Task: estimate the DFT (r2SCAN) result for GaCoSc2Se (P4/nmm).
Answer: net magnetization 0.00 μB/atom

Q: What does DFT (r2SCAN) give for AlNi14Si (P4/mmm)?
A: The net magnetization is 0.49 μB/atom.

Task: estimate the DFT (r2SCAN) result for Ir4RuCr3 (Pmma).
Answer: net magnetization 0.00 μB/atom

Task: estimate the DFT (r2SCAN) result for C36 ZrFe2 (P63/mmc).
Answer: net magnetization 1.21 μB/atom
Experimentally, ZrFe2 (cubic Laves, Fd-3m) has a saturation moment per atom of 1.04 μB (polycrystal, 4.2 K, saturation magnetization).

Task: estimate the DFT (r2SCAN) result for WFeB (P-62m).
Answer: net magnetization 0.00 μB/atom

Task: estimate the r²SCAN+rVV10 result for PaInTlCl6 (P-31c).
Answer: net magnetization 0.11 μB/atom

Q: What does r²SCAN+rVV10 give for Bi5MnCe3 (P63/mcm)?
A: The net magnetization is 0.75 μB/atom.

Q: What does r²SCAN+U give for Cu2SnV3P6O24 (P1)?
A: The net magnetization is 0.08 μB/atom.

Task: estimate the DFT (r2SCAN) result for CuNi3Zr4 (Pmm2).
Answer: net magnetization 0.05 μB/atom

Task: estimate the r²SCAN+U result for NbMnF6 (P-1).
Answer: net magnetization 0.00 μB/atom

Task: estimate the DFT (r2SCAN) result for CePSe (C2/m).
Answer: net magnetization 0.33 μB/atom

Q: What does DFT (r2SCAN) give for Zn2AgSr8 (Cm)?
A: The net magnetization is 0.03 μB/atom.

Task: estimate the DFT (r2SCAN) result for MgSc3 (Immm).
Answer: net magnetization 0.00 μB/atom

Task: estimate the DFT (r2SCAN) result for CuCePbS4 (P21/m).
Answer: net magnetization 0.00 μB/atom

Task: estimate the r²SCAN+U result for Rh4Cu3YO12 (Im-3).
Answer: net magnetization 0.30 μB/atom

Q: What does r²SCAN+rVV10 give for NbRb2Br4Cl2 (I4/mmm)?
A: The net magnetization is 0.00 μB/atom.

Task: estimate the r²SCAN+U result for Mo2CrFrO8 (P-3m1).
Answer: net magnetization 0.00 μB/atom

Task: estimate the DFT (r2SCAN) result for Ni2IrZn (Pmm2).
Answer: net magnetization 0.05 μB/atom

Q: What does DFT (r2SCAN) give for GaIrCoSc (F-43m)?
A: The net magnetization is 0.00 μB/atom.

Q: What does r²SCAN+rVV10 give for PaCeNa2Te4 (P2/m)?
A: The net magnetization is 0.38 μB/atom.

Q: What does r²SCAN+U give for Fe3VP6O24 (R3)?
A: The net magnetization is 0.26 μB/atom.

Q: What does r²SCAN+U+rVV10 give for CuRb2I2Cl2 (Cmce)?
A: The net magnetization is 0.00 μB/atom.

Q: What does r²SCAN+U give for NpRb2F6 (P-31m)?
A: The net magnetization is 0.33 μB/atom.

Task: estimate the DFT (r2SCAN) result for InCo2Sc (Pmma).
Answer: net magnetization 0.00 μB/atom

Task: estimate the r²SCAN+rVV10 result for NpPb2TlCl8 (Pmmm).
Answer: net magnetization 0.33 μB/atom

Q: What does DFT (r2SCAN) give for RhSc2CoTe2 (Pm)?
A: The net magnetization is 0.00 μB/atom.

Q: What does DFT (r2SCAN) give for TaCrNi (Amm2)?
A: The net magnetization is 0.20 μB/atom.

Task: estimate the DFT (r2SCAN) result for InNi2Ba6 (Immm).
Answer: net magnetization 0.18 μB/atom

Task: estimate the DFT (r2SCAN) result for Cr4ZnGaC2 (P-6m2).
Answer: net magnetization 0.06 μB/atom

Q: What does DFT (r2SCAN) give for Co4YLa (Pmmm)?
A: The net magnetization is 0.00 μB/atom.

Q: What does DFT (r2SCAN) give for Ga3Ni4V (P4/mmm)?
A: The net magnetization is 0.00 μB/atom.

Task: estimate the DFT (r2SCAN) result for CaY5 (Cm).
Answer: net magnetization 0.00 μB/atom